Calculated properties

According to SCAN, chalcopyrite MgSiN2 [I-42d] (remark: doubtful: it includes the strain energy of another functional's geometry) has an energy relative to the Pna21 structure of 32.64 meV/atom.

According to GGA-PBE, α-quartz SiO2 [P3221] (remark: doubtful: it includes the strain energy of another functional's geometry) has an energy relative to the Pna21 structure of 10.16 meV/atom.

At the WC level, zinc germanium nitride (ZnGeN2) [P21/c] (remark: doubtful: it includes the strain energy of another functional's geometry) shows an energy relative to the Pna21 structure of 79.25 meV/atom.